{"formula": "cadmium chloride hydroxide", "sg": "P63mc", "xc": "r2SCAN+D4", "remark": "without LO-TO splitting", "highest Γ-point phonon frequency [cm⁻¹]": 3731}
{"formula": "nickel manganese oxide Ni2Mn3O8", "sg": "C2/m", "xc": "r2SCAN+U", "stabilisation energy of spiral magnetic order with respect to the lowest-energy collinear order [meV per magnetic atom]": 0.0, "spin-spiral rotation angle per unit length [° per nm]": 0, "angular deviation δθ from collinearity for the nearest twisted spin pair in the magnetic spiral [deg]": 0.00, "fraction of the spin-twist energy cost canceled by competing exchange interactions [%]": 10}
{"formula": "intermetallic Nb6MoRu", "sg": "I4/mmm", "case": "(314) surface plane", "xc": "r2SCAN+rVV10", "γ_surf [J m-2]": 3.10}
{"formula": "Y6C3Te2", "sg": "C2/m", "case": "wavelength: 1550, thickness: 10", "xc": "r2SCAN, for the best-conducting or the mean polarisation", "remark": "above a zero of ε1 at 0.94 eV that is too damped to count", "energy of the first plasmon for the polarisation of highest conductivity or averaged over polarisations [eV]": 15.54}
{"formula": "Cu2ZnSiTe2Se2", "sg": "C2", "case": "(210) surface plane", "xc": "r²SCAN", "γ_surf [J m-2]": 0.41}
{"formula": "Li2TiN2", "sg": "P-3m1", "xc": "TASK", "excess of the minimum direct energy gap over Eg (DFT, TASK functional) [eV]": 0.56}
{"formula": "intermetallic SrRh2Ga3", "sg": "Cmcm", "xc": "r2SCAN with the coupling to phonons", "r2SCAN electronic specific heat coefficient γ, including any spin-orbit correction [mJ/(mol K²)]": 7.41}
{"formula": "intermetallic Ba3Ag3Zn", "sg": "C2/m", "xc": "r²SCAN", "magnetic moment [μB per atom]": 0.00}
{"formula": "intermetallic SrYCu10", "sg": "Pmmm", "xc": "r2SCAN, for the best-conducting or the mean polarisation", "energy of the first plasmon for the polarisation of highest conductivity or averaged over polarisations [eV]": 7.52}
{"formula": "scandium vanadium oxide ScV2O6", "sg": "Cm", "xc": "HSE06", "cutoff MFP giving half of the total lattice thermal conductivity at 300 K by the BTE with the HSE06 hybrid functional [nm]": 5.4, "relative weight of the four-phonon channel in the scattering of phonons that carry heat, from HSE06-based Boltzmann transport at 300 K [%]": 16.3}
{"formula": "zirconium tin selenide ZrSnSe4", "sg": "P2/m", "case": "temperature: 300", "xc": "Boltzmann equation in r2SCAN+rVV10", "remark": "without scattering by electrons", "average lattice thermal conductivity at 300 K from the Boltzmann transport equation with r2SCAN [W m⁻¹ K⁻¹]": 2.20, "lowest directional κL at 300 K (r2SCAN+vdW) [W m⁻¹ K⁻¹]": 0.79, "max-to-min anisotropy ratio of the phonon thermal conductivity at 300 K from r²SCAN BTE calculations": 4.76}
{"formula": "Cu3O2(BO3)", "sg": "P21/c", "xc": "r2SCAN+U", "bulk modulus [GPa]": 79}
{"formula": "potassium strontium niobium oxide KSrNb2O6", "sg": "P4/mmm", "xc": "r2SCAN+rVV10", "optical transmission window width above the lowest-energy plasmon [eV]": 2.35, "spectral width of the hyperbolic region [eV]": 0.00, "chroma C*": 26, "lightness L*": 18, "colour coordinate a*": 8, "b* (yellowness/blueness)": -25}
{"formula": "strontium phosphide Sr3P4", "sg": "Fdd2", "xc": "r2SCAN+rVV10", "ΔEf [eV/atom]": -1.16}
{"formula": "adamite (Zn2(AsO4)(OH))", "xc": "r2SCANh, of the electrons alone, at long wavelengths", "birefringence magnitude": 0.041, "index of refraction (n)": 1.727, "lab value": "size of the birefringence 0.049 (adamite, at 589 nm), refractive index 1.74 (adamite, single crystal, at 589 nm, mineral)"}
{"formula": "barium lanthanum selenide Ba2La2Se5", "sg": "Cmcm", "xc": "r2SCAN+rVV10", "ΔEf [eV/atom]": -2.33}
{"formula": "La3ZrPd12", "sg": "P4/mmm", "xc": "r²SCAN", "mean atomic volume [Å^3/atom]": 17.9}
{"formula": "BaCaSn", "sg": "Pnma", "xc": "G₀W₀@r2SCAN, before the exciton", "calculated fundamental gap from G0W0 without electron–hole interaction [eV]": 0.75}
{"formula": "NiRhB", "sg": "Pnma", "case": "(001) surface, no spin", "xc": "r²SCAN", "γ_surf [J m-2]": 2.18}
{"formula": "intermetallic TiWTc", "sg": "Cmcm", "xc": "r²SCAN", "elastic shear modulus [GPa]": 127, "Young's modulus E [GPa]": 326}
{"formula": "BaGeWO6", "sg": "P312", "xc": "r²SCAN", "frequency of the highest optical mode at q = 0 neglecting LO–TO splitting [cm⁻¹]": 808, "Raman scattering efficiency of the strongest peak in the 120–400 cm⁻¹ range [10⁻⁹ per cm and steradian]": 66.3, "fraction of the full spectrum's integrated Raman intensity due to the strongest line from 120 to 400 cm⁻¹ [%]": 10, "differential Raman cross-section per unit volume summed over all non-LO lines between 120 and 400 cm⁻¹ [10⁻⁹ per cm and steradian]": 214.4}
{"formula": "tantalum boride Ta3B2", "sg": "P4/mbm", "case": "(211) surface plane", "xc": "r²SCAN", "γ_surf [J m-2]": 3.44}
{"formula": "ScCo", "sg": "Pm-3m", "xc": "r²SCAN", "calculated VBM–CBM gap [eV]": 0.00, "lab value": "band gap 0 eV (CsCl type, a metal, no gap)"}
{"formula": "alpha-ferrous sulphate", "xc": "HSE06", "cutoff MFP giving half of the total lattice thermal conductivity at 300 K by the BTE with the HSE06 hybrid functional [nm]": 10.0, "relative weight of the four-phonon channel in the scattering of phonons that carry heat, from HSE06-based Boltzmann transport at 300 K [%]": 12.8}
{"formula": "Sr2P6O17", "sg": "P21", "xc": "HSE06", "calculated VBM–CBM gap [eV]": 7.49}
{"formula": "olivine-type Mn2SiS4", "xc": "hybrid HSE06, Reuss's bound at 300 K", "KR (300 K, HSE06) [GPa]": 56.0}
{"formula": "La2GeCl2", "sg": "P-3m1", "case": "temperature: 900, bands: hse06, carriers: electrons, doping: 19", "xc": "strained cells' levels (r2SCAN, without spin-orbit coupling)", "conduction-band deformation potential [eV]": 2.2}
{"formula": "Sr3Ni2O6", "sg": "I4/mmm", "xc": "Meep, on r2SCAN", "365 nm extinction ratio as a wire-grid polarizer [dB]": 4.6, "wire-grid polarizer transmittance at 365 nm [%]": 73}
{"formula": "yttrium nickel sulfide Y4NiS3", "sg": "R-3m", "xc": "r²SCAN", "mean atomic volume [Å^3/atom]": 21.5}
{"formula": "Nd3Ga3Al2SnO14", "sg": "P321", "xc": "r²SCAN", "mass density [g cm⁻³]": 5.87, "energy above the convex hull of competing phases [meV per atom]": 30}
{"formula": "yttrium cobalt germanide YCoGe2", "sg": "Cmcm", "xc": "r²SCAN", "ΔEf [eV/atom]": -0.61}
{"formula": "Sc4Ga3Ge", "sg": "Imm2", "xc": "r²SCAN", "magnetic moment [μB per atom]": 0.00}